Calculations on Hf2RuCu in Fm-3m with optB88-vdW yield a lowest optical phonon at the zone centre (negative if imaginary) of 109.8 cm⁻¹.

Calculations on BaPt4Cd in F-43m (+2% biaxial strain in the (001) plane) with PET-MAD-S 1.6 (machine-learned potential) (remark: without LO-TO splitting) yield a top optical phonon of 189 cm⁻¹.

With Stillinger-Weber (force field), we obtain for ordered Cd0.2Zn0.8S0.8Se0.2 in R3m a shear modulus (Hill average) of 30.77 GPa, a Young's modulus (Hill average) of 82.11 GPa, an elastic constant C11 of 128.2 GPa, an elastic constant C12 of 61.65 GPa, an elastic constant C13 of 58.28 GPa and an elastic constant C33 of 129.7 GPa.

Calculations on ZrPtGa5 in P4/mmm with PET-OMat-S (machine-learned potential) yield a shear modulus (Hill average) of 33.54 GPa, a Young's modulus (Hill average) of 90.77 GPa, an elastic constant C11 of 161.0 GPa, an elastic constant C12 of 60.03 GPa, an elastic constant C13 of 78.72 GPa and an elastic constant C33 of 173.4 GPa.

Calculations on Al2NP in P3m1 (-1% biaxial strain in the (0001) plane) with vdW-DF2 yield an energy relative to the unstrained cell of 2.249 meV/atom and a mean in-plane stress, positive in tension of -2.240 GPa.

With DFT (r2SCAN), we obtain for Fe2Ga in I4/mcm (remark: without LO-TO splitting) a top optical phonon of 356 cm⁻¹.

Calculations on Zr2As2S in I4/mmm with PET-MAD-S 1.6 (machine-learned potential) (remark: doubtful: the cell is unstable against strain in DFT) yield an elastic constant C11 of 42.58 GPa, an elastic constant C12 of 114.8 GPa, an elastic constant C13 of 51.03 GPa, an elastic constant C33 of 82.80 GPa and an elastic constant C44 of 9.88 GPa.

Calculations on Sc2BAlN4 in P3m1 with DFT (LDA) yield a calculated band gap of 2.66 eV.

With hybrid DFT (HSE06), we obtain for ordered In0.25Ga0.25Al0.5Sb in P-4m2 a calculated band gap of 1.15 eV.

As measured, unstrained MnGaGe (Cu2Sb type, P4/nmm) has a saturation moment per atom of 0.553 μB. With DFT (LDA), we obtain for MnGaGe in P4/nmm (+2.25% shear strain between [110] and [001]) a net moment of 0.67 μB per atom.

Calculations on ordered InSi0.5Ge0.5S3 in Cm with rVV10 yield a bulk modulus of 34 GPa.

Calculations on ScZn3GaS6 in R3m with DFT-PBEsol yield an elastic constant C44 of 23.29 GPa, a Poisson's ratio (Hill average) of 0.326, a longitudinal speed of sound in a polycrystal of 5.311 km/s, a transverse speed of sound in a polycrystal of 2.697 km/s and an elastic Debye temperature of 332.7 K.

Calculations on MgRh2NiC in P4/mmm with hybrid DFT (HSE06) yield a lowest optical phonon at the zone centre (negative if imaginary) of 125.1 cm⁻¹.

With DFT (r2SCAN), we obtain for VNi3 in I4/mmm (on the lattice of TaNi3) a net moment of 0.00 μB per atom.

Calculations on Bi3SbS4Br4 in P1 (-1.2% biaxial strain in the (100) plane) with B1WC yield a calculated band gap of 2.24 eV.

With PET-OMat-S (machine-learned potential), we obtain for TaRuAs in F-43m a longitudinal speed of sound in a polycrystal of 4.670 km/s, a transverse speed of sound in a polycrystal of 2.087 km/s and an elastic Debye temperature of 268.5 K.

With DFT (r2SCAN), we obtain for chalcopyrite MgGeP2 a bulk modulus of 72 GPa.

Calculations on La2PBr2 in C2/m with HSE06+D3(BJ) yield a density of states within about 0.4 eV of the Fermi level of 0.250 states/eV per atom.

Calculations on ordered Mg0.5Hg0.5Te in Pmn21 with DFT (r2SCAN) yield a lowest optical phonon at the zone centre (negative if imaginary) of 20.31 cm⁻¹.

With DFT-PBEsol, we obtain for Ni3InSi2 in P6/mmm a resistivity times mean free path, ρλ (in the basal plane) of 23.01 10⁻¹⁶ Ω m², a resistivity times mean free path, ρλ (along c) of 8.434 10⁻¹⁶ Ω m², a Poisson's ratio (Hill average) of 0.286, a longitudinal speed of sound in a polycrystal of 6.236 km/s, a transverse speed of sound in a polycrystal of 3.414 km/s and an elastic Debye temperature of 473.8 K.

Calculations on Lu3Sc3TaO12 in R3 with DFT-PBEsol (remark: doubtful: the average over energy may be far from the value at the Fermi level itself, and can even change the other way) yield a density of states within about 0.4 eV of the Fermi level of 0.536 states/eV per atom.

With PBEsol+DMFT, we obtain for Ag2AuTlTiSe4 in P-42m a largest lasting moment of a d shell in the paramagnet of 0.032 μB and a largest instantaneous moment of a d shell of 1.521 μB.

Calculations on MoRuRhSi in I4/mmm with DFT (r2SCAN) yield a density of states within about 0.4 eV of the Fermi level of 0.383 states/eV per atom and a highest zone-centre vibration of the computed cell of 387.7 cm⁻¹.

With MACE-MPA-0 (machine-learned potential), we obtain for Ca2Pd2Sn in Immm a lowest optical phonon at the zone centre (negative if imaginary) of 49.92 cm⁻¹.